BaSe₂S (P-42₁m); TASK; m_e*: 0.67 m_0
PNO₂Br₆ (C2/m); LDA (remark: doubtful); m_e*: 5.15 m_0
CsInS₂ (R-3m); LAK; m_e*: 0.26 m_0
C7H4I2O (P21); r²SCAN+D3(BJ); m_e*: 3.82 m_0